Simulation summary

[PET-OMat-S (machine-learned potential)] Zn2ScPd3 (space group P4/mmm, no. 123): ΔEf = -0.7 eV per atom
[r2SCAN] Ni5Bi3In4 (space group P3m1, no. 156): ΔEf = 0.1 eV per atom
[HSE06] C3H12AlN (space group R3m, no. 160) (remark: doubtful: it includes the strain energy of another functional's geometry): ΔEf = -0.2 eV per atom
[PBEsol] PbZnSe2 (space group I-42d, no. 122): ΔEf = -0.4 eV per atom
[BLYP] NaAu5Zn (space group I-4m2, no. 119): ΔEf = -0.3 eV per atom
[MACE-MPA-0 (machine-learned potential)] Ge2HfZrO6 (space group Pm, no. 6): ΔEf = -2.6 eV per atom
[WC] Cs2Cu2ZrTe4 (space group C222, no. 21) (remark: doubtful: it includes the strain energy of another functional's geometry): ΔEf = -0.7 eV per atom
[LDA] Ni2CoGe (space group F-43m, no. 216): ΔEf = -0.2 eV per atom
[rVV10] C13H6S12 (space group P-1): ΔEf = 0.1 eV per atom
[PET-MAD-S 1.6 (machine-learned potential)] Y2Sc2BiS3 (space group Cmmm, no. 65): ΔEf = -1.8 eV per atom
[r2SCAN] ScCoBC (space group Pm, no. 6), 100% unlike-species pairs, Pm ordering: ΔEf = -0.4 eV per atom
[revTPSS] TaCr5 (space group Cmmm, no. 65) (remark: doubtful: it includes the strain energy of another functional's geometry): ΔEf = 0.1 eV per atom
[r2SCAN] LiAgGaBO4 (space group I-4, no. 82): ΔEf = -1.9 eV per atom
[PET-OMat-S (machine-learned potential)] MnFePdNi9 (space group P4mm, no. 99): ΔEf = -0.1 eV per atom
[TPSS] Ba3IrO6 (space group Fm-3m, no. 225) (remark: doubtful: it includes the strain energy of another functional's geometry): ΔEf = -2.0 eV per atom
[r²SCAN+rVV10] NiNb2Se6 (space group C2/m, no. 12): ΔEf = -0.8 eV per atom
[optB88-vdW] Sc4SiPS2 (space group Cmme, no. 67) (remark: doubtful: it includes the strain energy of another functional's geometry): ΔEf = -1.7 eV per atom
[r2SCAN] Pt6TeSe7 (space group Cm) (remark: doubtful: it includes the strain energy of another functional's geometry): ΔEf = -0.4 eV per atom
[MACE-MPA-0 (machine-learned potential)] Ag2SnS2Te (space group Cmc21): ΔEf = -0.2 eV per atom
[r²SCAN+D3(BJ)] CaPt2ZnSn (space group P4/nmm, no. 129): ΔEf = -0.8 eV per atom
[MACE-MPA-0 (machine-learned potential)] K3Ba6SbAs2O3 (space group C2/m, no. 12): ΔEf = -1.5 eV per atom
[LDA] U2RuC2 (space group I4/mmm): ΔEf = -0.2 eV per atom
[RPA@r²SCAN] HgCu5 (space group P-62m, no. 189): ΔEf = 0.1 eV per atom
[PBEsol] Zr12In2BiSb (space group Fm-3, no. 202): ΔEf = -0.3 eV per atom